Calculated properties

Q: What does HSE06 on r2SCAN geometries give for an O atom (neighbours Ga at 1.83 Å (which has 3 O), In at 2.18 Å (5 O), In at 2.19 Å (5 O); 2.8 Å from the defect) at an O vacancy holding one H (charge 0; as H on metal; the missing O was bonded to 1 In and 2 Ga; nearest metals Ga at 1.6 Å, In at 2.1 Å, Ga at 2.4 Å, In at 3.5 Å and Zn at 3.5 Å) in amorphous InGaZnO4 of low density (5.53 g/cm³) (remark: a learned potential made the glass; this form is never the stable one in HSE06)?
A: The net s spin on the atom (in its PAW sphere) is 0.010 electrons and the net p spin on the atom (in its PAW sphere) is 0.142 electrons.